compound; symmetry; theory; modulus of rigidity [GPa]; E-modulus [GPa]
Li4Mn3Sn2O9; P63cm; r2SCAN+U; 40; 105
Fe3Pt4; R3; DFT (r2SCAN); 65; 177
MnGaAlTe3Se; P1; r2SCAN+rVV10; 19; 47
MgTcO3; R3c, #161; DFT (r2SCAN); 100; 258